Calculated properties

Pt₆Mn₅Fe (C2/m, monoclinic)
functional: PBEsol
remark: doubtful
volume: 13.9 Å³ per atom